Q: What does r2SCAN give for the neutral scandium self-interstitial in Ba2ScRuO6 (Fm-3m) (supercell of 30 atoms) (remark: not the ground state)?
A: The maximum host-atom displacement is 2.368 angstrom.

Q: What does MS0 give for TiPt3Te8 (P-3m1)?
A: The density of electronic states g(E) within roughly 0.4 eV on either side of the Fermi level is 0.494 states/eV per atom.

Q: What does SevenNet-l3i5 (machine-learned potential) give for BiAlO3 (Pnma)?
A: The cell volume per atom is 11 Å³ per atom.

Q: What does LDA give for a (100) slab of WSi (P4/nmm) (d_slab = 11.0 Å)?
A: The calculated bandgap energy is 0.0 eV.

Task: estimate the r2SCAN result for Mo substituting for Pt in L10 CoPt (P4/mmm) (1 in 16) (remark: doubtful).
Answer: a 2.675 angstrom, c 3.726 angstrom, mean dopant–neighbour distance over the 12 closest atoms 2.644 angstrom and change in average atomic volume -0.077 %

Q: What does PBEsol give for a (100) slab of Ni5Ge (Cmmm) (d_slab = 3.5 Å)?
A: The density of electronic states g(E) within roughly 0.2 eV on either side of the Fermi level is 1.515 states/eV per atom, the near-EF spin polarization is -48.85 % and the max. atomic spin moment ms is 0.366 μ_B.

Task: estimate the DD-PBE0 result for a neutral palladium monovacancy in K2PdF4 (P4/mmm) (supercell of 28 atoms) (remark: doubtful).
Answer: calculated maximum bandgap in the neighbourhood of the Fermi energy 2.538 eV

Q: What does LDA give for the neutral tin self-interstitial in ordered SnS1.5Te0.5 (P3m1) (supercell of 24 atoms)?
A: The density of electronic states g(E) within roughly 0.4 eV on either side of the Fermi level is 0.325 states/eV per atom.